{"compound": "adsorbed cyclic C(CH2CH3)(SiCl)CHCHCHCH on the NiSi(111) surface exposing both Ni and Si", "method": "rev-vdW-DF2", "remark": "the surface itself rearranges; some starts fell apart, so it may be short-lived", "minimum adsorbate–surface Si–Ni distance [Å]": 2.37, "shortest Si-Si bond length at the adsorbate/surface interface [Å]": 2.40, "minimum adsorbate–surface C–Si distance [Å]": 1.94, "longest intra-adsorbate C-C bond length [Å]": 1.55, "C–Si bond length in the adsorbate [Å]": 1.96, "Si–Cl bond length in the adsorbate [Å]": 2.15}